Simulation summary

VW2N3 (Amm2), neutral N vacancy (next to 4 V and 2 W), 30-atom cell, from the pure elements by DFT-PBE → formation energy 1.6 eV
ordered Sc0.5In0.25Al0.25N (P2/m, No. 10), neutral missing In atom, pure-element reservoirs, 32-atom supercell by DFT-r2SCAN → formation energy 5.1 eV
Zr2TiSnN4Cl4 (Fmm2, No. 42), neutral Ti-on-Zr antisite, pure-element reservoirs, 36-atom supercell by PBE+D3(BJ) → formation energy 0.8 eV
CaHfNi2C2 (P-4m2, No. 115), neutral missing Ca atom, pure-element reservoirs, 24-atom supercell by SevenNet-l3i5 (machine-learned potential) → formation energy 3.4 eV
V (Im-3m, No. 229), neutral C in an interstitial position, pure-element reservoirs, 32-atom supercell by MACE-MPA-0 (machine-learned potential) → formation energy -0.4 eV
ordered SrCuSi0.5Ge0.5 (Pmm2, No. 25), neutral Si self-interstitial, pure-element reservoirs, 24-atom supercell by DFT-PBEsol → formation energy 0.5 eV
ordered Ta1.5Nb0.5O5 (Amm2, No. 38), neutral missing O atom (site 4 of 6), pure-element reservoirs, 28-atom supercell by PW91 (remark: doubtful: it includes the strain energy of another functional's geometry) → formation energy 5.1 eV
Ti2GaC MAX phase (P63/mmc, No. 194), neutral missing Ga atom, pure-element reservoirs, 32-atom supercell by DFT-PBEsol → formation energy 2.9 eV
ScGaAlN3 (Imm2, No. 44), neutral missing Ga atom, pure-element reservoirs, 30-atom supercell by r2SCAN+rVV10 (remark: doubtful: it includes the strain energy of another functional's geometry) → formation energy 5.7 eV
BiSbSeTe2 (Cm, No. 8), neutral Sb-on-Se antisite (6-fold site), pure-element reservoirs, 30-atom supercell by SevenNet-0+D3(BJ) (machine-learned potential) → formation energy 0.9 eV
LaAuAl3 (I4mm, No. 107), neutral Al-on-Au antisite, pure-element reservoirs, 25-atom supercell by DFT-PBE (remark: doubtful: it includes the strain energy of another functional's geometry) → formation energy 1.2 eV
HfSn2S4Se2 (P3m1), neutral Se-on-Sn antisite (next to 3 S and 3 Se), 36-atom cell, from the pure elements by PBE+D3(BJ) → formation energy 1.7 eV
Ba2SbI (P3m1, No. 156), neutral Sb-on-I antisite, pure-element reservoirs, 36-atom supercell by MACE-MPA-0 (machine-learned potential) → formation energy 2.6 eV
YSc4N5 (C2/m), neutral Sc vacancy (site 1 of 2), 30-atom cell, from the pure elements by SevenNet-l3i5 (machine-learned potential) → formation energy 8.0 eV
CsRbPdCl6 (F-43m), neutral Cu interstitial, 36-atom cell, from the pure elements by PET-OMat-S (machine-learned potential) → formation energy -0.4 eV
fluorite-type CoSi2 (Fm-3m, No. 225), neutral missing Si atom, cobalt-rich, 24 atoms/cell by PW91 (remark: doubtful: it includes the strain energy of another functional's geometry) → formation energy 1.6 eV
zinc-blende HfC (F-43m, No. 216), neutral missing Hf atom, hafnium-rich, 32 atoms/cell by DFT-PBEsol → formation energy 8.4 eV
Mg2ZnO3 (Immm, No. 71), neutral missing Zn atom, pure-element reservoirs, 30-atom supercell by DFT-PBE → formation energy 4.5 eV
ordered InP0.8Sb0.2 (Cm, No. 8), neutral Sb-on-In antisite (site 5 of 5), pure-element reservoirs, 30-atom supercell by PBE+D3(BJ) (remark: doubtful: it includes the strain energy of another functional's geometry) → formation energy 1.9 eV
TaW3Se8 (P-6m2, No. 187), neutral missing W atom (site 1 of 2), pure-element reservoirs, 36-atom supercell by PBE+D3(BJ) → formation energy 5.0 eV
2H-TaS2 (P63/mmc), neutral Ta vacancy, 24-atom cell, Ta-rich by MACE-MPA-0 (machine-learned potential) (remark: doubtful: it includes the strain energy of another functional's geometry) → formation energy 5.4 eV
InAl2P3 (I-4m2, No. 119), neutral In self-interstitial, pure-element reservoirs, 30-atom supercell by PET-OMAD-S (machine-learned potential) → formation energy 3.5 eV
monoclinic HfO2 (P21/c), neutral Li interstitial, 24-atom cell, from the pure elements by DFT-r2SCAN → formation energy 1.6 eV
BiSb3Se3Te3 (Pm, No. 6), neutral missing Te atom (next to 1 Bi and 2 Sb), pure-element reservoirs, 40-atom supercell by rev-vdW-DF2 (remark: doubtful: it includes the strain energy of another functional's geometry) → formation energy 1.3 eV
Zn3GeO4 (R3m, No. 160), neutral Li in an interstitial position, pure-element reservoirs, 32-atom supercell by rSCAN (remark: doubtful: it includes the strain energy of another functional's geometry) → formation energy -2.9 eV
cotunnite-type CaH2 (Pnma), neutral H vacancy (11-fold site), 48-atom cell, H-rich by SevenNet-l3i5 (machine-learned potential) → formation energy 0.7 eV
SiP2 (Pbam, No. 55), neutral Si self-interstitial, phosphorus-rich, 48 atoms/cell by LAK (remark: doubtful: it includes the strain energy of another functional's geometry) → formation energy 4.2 eV
EuB6 (Pm-3m, No. 221), neutral missing Eu atom, europium-rich, 28 atoms/cell by r2SCAN+D4 → formation energy 5.7 eV
CdBe4S3Se2 (R3m), neutral Be-on-S antisite (site 1 of 3), 40-atom cell, from the pure elements by r2SCAN+D3(BJ)-ATM → formation energy 7.3 eV
HfTiSi2 (Pmc21), neutral Ti vacancy (site 1 of 2), 32-atom cell, from the pure elements by PET-MAD-S 1.6 (machine-learned potential) → formation energy 3.2 eV
ordered W0.5Mo0.5Se0.5Te1.5 (P3m1, No. 156), neutral Se-on-Te antisite (site 2 of 3), pure-element reservoirs, 24-atom supercell by rev-vdW-DF2 → formation energy -0.6 eV
ordered Mg0.5Zn0.5O (P3m1, No. 156), neutral Mg self-interstitial, in-plane strain: +2% biaxial, plane: (0001), cell size: 36 atoms, μ_i = μ_i(pure element) by DFT-PBEsol → formation energy 2.2 eV